DFT results

crystal & symmetry & functional & result \\
\hline
ReH2Cl6 & C2/c & r²SCAN+rVV10 & H–Cl nearest-neighbor distance 1.30 angstrom; Re–Cl nearest-neighbor distance 2.26 angstrom \\
Ag2CuAlF6 (silver copper aluminum fluoride) & C2/m & DFT (r2SCAN) & Al–F nearest-neighbor distance 1.79 angstrom; Cu–F nearest-neighbor distance 1.82 angstrom; Ag–F nearest-neighbor distance 2.28 angstrom \\
Sr-Ir-Au compound Sr3IrAu & C2/m & DFT (r2SCAN) & Ir–Ir nearest-neighbor distance 2.43 angstrom; Sr–Ir nearest-neighbor distance 2.91 angstrom; Sr–Au nearest-neighbor distance 3.19 angstrom \\
Hf-Rh-Zn compound HfRhZn2 & Pmmn & DFT (r2SCAN) & Rh–Zn nearest-neighbor distance 2.64 angstrom; Hf–Rh nearest-neighbor distance 2.69 angstrom \\